| compound | symmetry | case | functional | remark | result |
|---|---|---|---|---|---|
| the (111) twin boundary in monoclinic ZrO2 | - | - | HSE06 hybrid DFT | from thin grains and few k-points, so it can be tenths of an eV off; the two grains' band edges are offset, which narrows the gap | calculated energy gap Eg 4.93 eV; position of the highest occupied level relative to the bulk valence band edge 0.20 eV; E_LUL − E_CBM,bulk 0.06 eV |
| the gas-phase dissociation ZnMe(OCH2CF3) → ZnMe + OCH2CF3 | - | - | ωB97M-V//ωB97X-D3(BJ) | not checked against measurements | bond cleavage energy at 0 K 3.99 eV |
| Si(100)-(2×1), with one NH2 and one H on each dimer, and every NH2 on the same side of the row | - | band of the wag of NH2 bonded to Si (mixed with the Si-N stretch of NH2 bonded to Si; 2 modes per cell) at the reacting site after the step N-H* + HfCl4 → N-HfCl3* + HCl, 1.2 nm² cell | r2SCAN+rVV10 | the product may have lower forms | mean harmonic wavenumber weighted by IR intensity 481 cm-1; harmonic frequency ω of the deuterated analog (D for H) 387 cm-1 |
| amorphous InGaZnO₄ cooled from the melt at 3 K/ps | - | O atom (bonded to 1 In, 2 Ga and 1 Zn at 1.84 to 2.43 Å), non-defective cell, melt-quench realization 4 | HSE06 on r2SCAN geometries | such values missed their lab check; a learned potential made the glass | nuclear quadrupole coupling constant C_Q of ¹⁷O 3.69 MHz |
| amorphous SiO₂ with a surface OH density of 4.1 nm⁻² | - | surface O atom (bonded to H and Si, and to Al of the adsorbate; donating an H bond to O; 0.1 Å below the adsorbate-free surface's top heavy atom) beside intact adsorbed AlMeCl2, surface coverage 0.69 nm⁻² | r2SCAN+rVV10 | one small patch, and a learned potential made the glass; the surface is metastable, as it has a lower form | bonded O–H distance 1.05 angstrom; bonded O–Si distance 1.64 angstrom; O–Al(ads) bond length 1.87 angstrom; r(H···O) as hydrogen-bond donor 1.41 angstrom |
| atomic H coadsorbed with Cp on Ru(0001) (Cp preadsorbed at 1.9 per nm²) | - | lateral cell area: 1.59 nm² | optB88-vdW//rev-vdW-DF2 | the same calculation in rev-vdW-DF2 missed its lab check on clean surfaces; the clean surface's cell may differ in width | adsorption energy difference from the bare surface (positive if weaker) 0.02 eV |
| amorphous In-Ga-Zn-O (In:Ga:Zn = 2:1:1) | - | Ga atom (neighbours O at 1.89, 1.92, 1.99 and 2.08 Å; H at 1.58 Å; nearest metal Zn at 2.88 Å; 1.58 Å from the defect) at an O vacancy holding two H (charge 0; as two H on metals; the missing O was bonded to 2 Ga and 1 Zn; nearest metals Ga at 1.9 Å, Zn at 1.9 Å, Ga at 2.2 Å, Ga at 2.8 Å and In at 3.6 Å) | r2SCAN meta-GGA | such values missed their lab check; a learned potential made the glass; includes a lasting rearrangement of the glass; the sign means little, as η is near 1 | ⁷¹Ga quadrupolar coupling constant C_Q -22.1 MHz; asymmetry ηQ of the quadrupole coupling tensor 0.97 |
| an adlayer of atomic Al on Mo(110) | - | 1.12 nm² cell | r2SCAN+rVV10//rev-vdW-DF2 | not checked against measurements | mean energy of formation per adsorbate from Al(s) at 0.9 per nm² -0.48 eV; mean energy of formation per adsorbate from Al(s) at 10.7 per nm² -0.95 eV; mean energy of formation per adsorbate from Al(s) at 12.5 per nm² -0.92 eV; mean energy of formation per adsorbate from Al(s) at 14.3 per nm² -0.89 eV |
| polar orthorhombic HfO₂ | Pca2₁, #29 | nearest-neighbor Ti_Hf–Oᵢ pair, global-minimum configuration found for each charge state | HSE06 hybrid DFT | not checked against measurements | change in defect formation energy at -1.5% volumetric strain under hydrostatic deformation, charge state 0 79 meV; change in defect formation energy at +1.5% volumetric strain under hydrostatic deformation, charge state 0 -89 meV; strain-induced shift in formation energy under -2% in-plane biaxial strain on (001), charge state q = 0 -19 meV; strain-induced shift in formation energy under +2% in-plane biaxial strain on (001), charge state q = 0 -75 meV; ΔE^f (q = 0, σ ∥ [100], ε = -1%) 33 meV; ΔE^f (q = 0, σ ∥ [100], ε = +1%) -44 meV |
| a-Si₃N₄ surface at coverages of 4.3 nm⁻² for NH₂ and 4.3 nm⁻² for NH | - | Cl atom (bonded to Si) of intact adsorbed SiH2Cl2, surface coverage 0.86 nm⁻² | r2SCAN+rVV10 | one small patch, and a learned potential made the glass; the surface is metastable, as it has a lower form | bonded Cl–Si distance 2.09 angstrom; height z (z = 0 at the top heavy atom of the adsorbate-free surface) 1.4 angstrom |
| amorphous In-Ga-Zn-O (In:Ga:Zn = 5:1:3) | - | H atom (neighbours In at 1.71 Å (which has 3 O), In at 2.39 Å (5 O); nearest O at 2.37 and 2.43 Å) at an O vacancy holding two H (charge 0; as two H on metals; the missing O was bonded to 3 In and 1 Ga; nearest metals Ga at 1.9 Å, In at 2.3 Å, In at 2.3 Å, In at 2.4 Å and In at 3.5 Å) | r2SCAN meta-GGA | such values missed their lab check, which had only other elements; a learned potential made the glass | nuclear quadrupole coupling constant C_Q of ²H 0.060 MHz; asymmetry ηQ of the quadrupole coupling tensor 0.29 |
| amorphous GaZnO_x (Ga/Zn = 1/1) | - | O atom (bonded to 1 Ga and 3 Zn; 3.53 Å from the defect) at interstitial H (charge -1; as a hydroxyl; nearest metals Ga at 2.4 Å, Zn at 2.4 Å, Zn at 2.7 Å, Zn at 3.1 Å and Zn at 3.2 Å) | r2SCAN meta-GGA | not checked against measurements; a learned potential made the glass; metals trap two of the electrons, and in HSE06 such forms are almost never as stable as charge +1; includes a lasting rearrangement of the glass; without the cell's charged background, about 0.2 eV higher per unit of positive charge; with the core hole its sign may differ | initial-state ΔBE(O 1s) vs. the O mean in the defect-free film -0.49 eV; defect-induced initial-state shift in the O 1s binding energy of the same atom -0.12 eV |
| am-Ga₂O₃ | - | O atom (bonded to 3 Ga at 1.78 to 2.27 Å), non-defective cell, melt-quench realization 1 | r2SCAN meta-GGA | such values missed their lab check; a learned potential made the glass; the sign means little, as η is near 1 | nuclear quadrupole coupling constant C_Q of ¹⁷O 5.89 MHz; asymmetry ηQ of the quadrupole coupling tensor 0.94 |
| gaseous Ir(O)H2⁺ | - | triplet, cation of: dihydridooxoiridium | PBE0-D3(BJ)//ωB97X-D3(BJ) | the singlet is spin-contaminated, so the true gap is probably about twice this | E(singlet) − E(triplet) 0.33 eV |
| fcc Rh(111) / L12 Al3Sc(111) junction | - | bottom-to-top order, 13:3 surface-cell match, maximum strain 1.7%, 16° twist between close-packed rows of successive crystals | LAK + Landauer transport | the same calculation in r2SCAN missed its lab check on sharp joins of pure metals; an idealized interface | ASR (area-specific resistance) 1.30 fΩ m²; mean probability of electron backscattering into the lower Rh for incidence from that side 81.4 %; mean electron reflection probability for incidence from the upper Al₃Sc 25.1 %; areal Landauer conductance 0.4106 ×10¹⁵ S/m² |
| Al(CH3CH(CH2)CH3)2(CH2CHCH2) adsorbed on Al/Ir-terminated IrAl(110) | - | - | optB88-vdW//rev-vdW-DF2 | the same calculation in rev-vdW-DF2 missed its lab check on binding energies; a pose with a barely broken bond is lower; some starts fell apart, so it may be short-lived | G_ads (harmonic), 10 Pa, 200 °C -1.26 eV; G_ads (harmonic), 10 Pa, 300 °C -0.92 eV; G_ads (harmonic), 10 Pa, 400 °C -0.58 eV |